| Formula | Space group | Case | Theory | Remark | Isotropic ²⁹Si hyperfine coupling a [MHz] | Axial ²⁹Si hyperfine coupling b (A∥ = a + 2b) [MHz] |
|---|---|---|---|---|---|---|
| 4H-SiC | - | substitutional Cu on the Si site, 4H polytype, charge -2, spin 1/2, on the hexagonal site of Si, about Cs symmetry, nucleus: Si with 4 C at 1.85 to 1.91 Å, 3.05 Å from the atom with the most spin, mean of 2 alike | PBEsol on HSE06 geometries | rough, as it's sensitive to the k-mesh; the isotropic part lacks core polarization | 7.35 | -1.34 |
| Si-I | - | F at an interstitial site adjacent to a Si vacancy, charge -1, spin 1, about C3v symmetry, nucleus: Si with 4 Si at 2.35 to 2.36 Å, 3.89 Å from the atom with the most spin, mean of 3 alike | PBEsol on HSE06 geometries | the isotropic part lacks core polarization | -10.3 | -1.38 |
| beta-Si₃N₄ | P6₃/m | substitutional O on the N site adjacent to substitutional C on the Si site, charge -2, spin 1/2, on the N site with 3 Si at a mean 1.74 Å, about C1 symmetry, nucleus: Si with 4 N at 1.72 to 1.77 Å, 3.04 Å from the atom with the most spin | DD-PBE0 on HSE06 geometries | the isotropic part lacks core polarization | -17.8 | -2.60 |
| alpha-quartz SiO₂ | - | substitutional P on the Si site adjacent to substitutional As on the Si site, charge -1, spin 1/2, about C1 symmetry, nucleus: Si with 4 O at 1.59 to 1.63 Å, 3.11 Å from the atom with the most spin | DFT-HSE06 | this charge is never the stable one; the isotropic part lacks core polarization | -14.7 | -1.31 |